Calculated properties

1. amorphous InGaZnO4 (cooled at 270 K/ps), O atom (bonded to 1 In and 3 Zn; 3.28 Å from the defect) at an O vacancy holding one H (charge +1; as H on metal; the missing O was bonded to 1 In, 1 Ga and 2 Zn; nearest metals Zn at 1.6 Å, In at 2.2 Å, Zn at 2.6 Å, Ga at 3.1 Å and In at 3.4 Å): LAK on r2SCAN geometries (remark: such values missed their lab check; a learned potential made the glass; includes a lasting rearrangement of the glass) ¹⁷O quadrupole coupling C_Q (eQV_zz/h) 2.00 MHz